Simulation summary

crystal	case	theory	effective coordination number of N	mean bond length of N [Å]
wurtzite GaN alloyed with Ca and Sn at 8.33% and 8.33% of the cation sites, respectively	stress-free, one quasi-random Ga40Ca4Sn4N48 cell	r2SCAN+rVV10	3.8	1.968
layered hexagonal Al0.67Sc0.33N (layers constrained to be planar) doped with 18.8% Ca on the cation sublattice and charge-compensated by 6.25% vacancies on the N sublattice	stress-free, one quasi-random Al23Sc16Ca9N45 cell	r2SCAN+rVV10	3.9	2.031
wurtzite AlN alloyed with Ga and Y at 4.17% and 4.17% of the cation sites, respectively	stress-free, one quasi-random Al44Ga2Y2N48 cell	r2SCAN+rVV10	3.9	1.900
Al0.75Sc0.25N with 16.7% cation-site Ga doping in the layered-hexagonal (h-BN-type) phase, layers held planar	clamped to the wurtzite phase's (0001) plane at -1% biaxial strain, one quasi-random Al28Sc12Ga8N48 cell	r2SCAN+rVV10	3.2	1.853
boron-doped Ga0.75Sc0.25N, rocksalt phase, doping level 8.33% of cation sites	stress-free, one quasi-random Ga32Sc12B4N48 cell	r2SCAN+rVV10	4.0	1.951
rock salt Al0.75Sc0.25N with Ga on 16.7% of the cation sites	stress-free, one quasi-random Al28Sc12Ga8N48 cell	r2SCAN+rVV10	5.8	2.089
wurtzite AlN alloyed with Zn and Si at 4.17% and 4.17% of the cation sites, respectively	stress-free, one quasi-random Al44Zn2Si2N48 cell	r2SCAN+rVV10	3.9	1.884
NaCl-type AlN with 8.33% Ca and 4.17% V substitution on the cation sublattice	stress-free, one quasi-random Al42Ca4V2N48 cell	r2SCAN+rVV10	5.6	2.040